At the r2SCAN level, the magnesium chromium hafnium nitride Mg3CrHf2N6 in #12 shows a volumetric mass density of 7.40 g cm⁻³. According to HSE06, the potassium barium bismuth oxide KBa4Bi3O in #140 has a calculated direct gap E_g^dir of 1.43 eV, a calculated band gap with SOC of 1.09 eV and a calculated SOC-corrected minimum direct gap of 1.19 eV. At the r2SCAN level, AgCuAs2O6 in #15 (remark: elastically unstable) shows a volumetric mass density of 4.98 g cm⁻³. At the r2SCAN level, intermetallic Hf2RhPt5 in #55 shows a wavelength of the reflectance dip of 550 nm and a reflectance R(λ_dip) of 49 %.